DFT results

the gas-phase protolysis Ta(CH3)Cl2F2 + HF → TaCl2F3 + CH4 was studied in transition-state theory with Eckart tunneling on PW6B95-D3(BJ)//ωB97X-D3(BJ) (remark: the same calculation in ωB97M-V missed its lab check on rates), where its log10 k_HPL at 100 °C (k in cm³/molecule/s) equals -16.3, its log10 k_HPL at 200 °C (k in cm³/molecule/s) equals -15.8, its log10 k_HPL at 300 °C (k in cm³/molecule/s) equals -15.4 and its log10 k_HPL at 400 °C (k in cm³/molecule/s) equals -15.1.

the gas-phase reaction MoCp2 + Si(OH)(NH2)3 → MoH(OSi(NH2)3)Cp2 (second reactant: a molecular model of a silanol on nitride; surface modeled: silicon nitride) was studied in transition-state theory with Eckart tunneling on PBE0-D3(BJ)//ωB97X-D3(BJ) (remark: not checked against measurements; needs a change of spin, so may be far slower; another path, which needs no crossing of spins, may set the rate), where its decadic logarithm of the infinite-pressure rate coefficient in cm³ s⁻¹ molecule⁻¹ for the singlet route at 100 °C equals -21.2, its decadic logarithm of the infinite-pressure rate coefficient in cm³ s⁻¹ molecule⁻¹ for the singlet route at 200 °C equals -20.2, its decadic logarithm of the infinite-pressure rate coefficient in cm³ s⁻¹ molecule⁻¹ for the singlet route at 300 °C equals -19.6 and its decadic logarithm of the infinite-pressure rate coefficient in cm³ s⁻¹ molecule⁻¹ for the singlet route at 400 °C equals -19.1.